| Crystal | Case | Functional | Remark | E(product) − E(separated reactants) [eV] |
|---|---|---|---|---|
| Si(100)-(2×1), with one Br on each dimer atom | etch step (*Si)2SiBr2 + HBr(g) → (*Si)SiBr3 + *SiH (HBr breaking the Si-Si back bond; once the site has reacted with 1 Br2), 1.18 nm² cell | RPBE//r2SCAN+rVV10 | not checked against measurements; includes the strain of a crowded layer; one ligand starts as a bridge to another atom; other bonds change too | -2.79 |